{"compound": "cubic common salt", "space_group": "#225", "system": "in shear on (111) along [11-2], other stresses relaxed", "method": "r²SCAN", "distance between the Na-Cl neighbours that the load stretches most (at 17.5% shear strain) [Å]": 2.933, "distance between the Na-Cl neighbours that the load stretches most (at 21% shear strain) [Å]": 2.970, "distance between the Na-Cl neighbours that the load stretches most (at 24.5% shear strain) [Å]": 3.010}